First-principles data

* Sc$_2$AuAl$_2$ in P4/mbm: DFT (r2SCAN) optical absorption per unit volume of a small spherical particle in water between 400 and 700 nm 15 μm²/μm³, optical absorption per unit volume of a small spherical particle in water between 700 and 1350 nm 7.3 μm²/μm³
* SrSnGe in P3m1: DFT (r2SCAN) optical absorption per unit volume of a small spherical particle in water between 400 and 700 nm 8.4 μm²/μm³, optical absorption per unit volume of a small spherical particle in water between 700 and 1350 nm 2.2 μm²/μm³
* Au$_6$ZnAl in P$\bar{6}$m2: DFT (r2SCAN) optical absorption per unit volume of a small spherical particle in water between 400 and 700 nm 27 μm²/μm³, optical absorption per unit volume of a small spherical particle in water between 700 and 1350 nm 1.6 μm²/μm³
* Y6Au2Se3S in C2/m: DFT (r2SCAN) optical absorption per unit volume of a small spherical particle in water between 400 and 700 nm 28 μm²/μm³, optical absorption per unit volume of a small spherical particle in water between 700 and 1350 nm 9.1 μm²/μm³
* SrZrAs$_2$ in R$\bar{3}$m: r²SCAN+rVV10 optical absorption per unit volume of a small spherical particle in water between 400 and 700 nm 16 μm²/μm³, optical absorption per unit volume of a small spherical particle in water between 700 and 1350 nm 4.9 μm²/μm³
* ScNi5Sb in P4/mmm: DFT (r2SCAN) optical absorption per unit volume of a small spherical particle in water between 400 and 700 nm 15 μm²/μm³, optical absorption per unit volume of a small spherical particle in water between 700 and 1350 nm 2.8 μm²/μm³
* IrGa2Al6 in P-62m: DFT (r2SCAN) optical absorption per unit volume of a small spherical particle in water between 400 and 700 nm 7.6 μm²/μm³, optical absorption per unit volume of a small spherical particle in water between 700 and 1350 nm 4.2 μm²/μm³
* ZrNiPt$_2$ in I4/mmm: DFT (r2SCAN) optical absorption per unit volume of a small spherical particle in water between 400 and 700 nm 8.5 μm²/μm³, optical absorption per unit volume of a small spherical particle in water between 700 and 1350 nm 5.0 μm²/μm³
* Ta$_2$Mo$_3$ in P4/mmm: DFT (r2SCAN) optical absorption per unit volume of a small spherical particle in water between 400 and 700 nm 12 μm²/μm³, optical absorption per unit volume of a small spherical particle in water between 700 and 1350 nm 4.2 μm²/μm³
* Sr3Zn4In2 in C2/m: DFT (r2SCAN) optical absorption per unit volume of a small spherical particle in water between 400 and 700 nm 28 μm²/μm³, optical absorption per unit volume of a small spherical particle in water between 700 and 1350 nm 5.5 μm²/μm³
* Y$_6$AlSe$_3$S$_2$ in C2/m: DFT (r2SCAN) optical absorption per unit volume of a small spherical particle in water between 400 and 700 nm 31 μm²/μm³, optical absorption per unit volume of a small spherical particle in water between 700 and 1350 nm 11 μm²/μm³
* NbMnNiPt in Pmmm: DFT (r2SCAN) optical absorption per unit volume of a small spherical particle in water between 400 and 700 nm 8.2 μm²/μm³, optical absorption per unit volume of a small spherical particle in water between 700 and 1350 nm 2.9 μm²/μm³